compound, system, theory, remark, result
a-Ta2O5 with OH coverage of 4.7 nm⁻², "O atom (in C6H19N3OTa; bonded to H and Ta; accepting an H bond from O, donating an H bond to O) of the adsorbed product of the step O-Ta(NMe2)4* + H2O → O-Ta(NMe2)3(OH)* + HNMe2 (earlier: Ta(NMe2)5 binds at O-H and loses NMe2 as HNMe2), surface coverage 0.79 nm⁻²", r²SCAN+rVV10, "one small patch, and a learned potential made the glass; the surface is metastable, as it has a lower form; the product may have lower forms", bond length O-H 0.97 Å; bond length O-Ta 2.08 Å; hydrogen-bond length from H to its acceptor (accepted from O) 1.39 Å; hydrogen-bond length from H to its acceptor (donated to O) 2.24 Å; height above the adsorbate-free surface's top heavy atom -0.4 Å
"hydroxylated monoclinic HfO2(001), with 7.6 bridging OH per nm²", "O atom (bonded to H and C; donating an H bond to O) of intact adsorbed acetylacetone (enol), coverage 0.95 per nm²", r²SCAN+rVV10, "at best metastable, as a reacted form is lower", bond length O-H 1.05 Å; bond length O-C 1.29 Å; hydrogen-bond length from H to its acceptor (donated to O) 1.44 Å; height above the adsorbate-free surface's top heavy atom 2.1 Å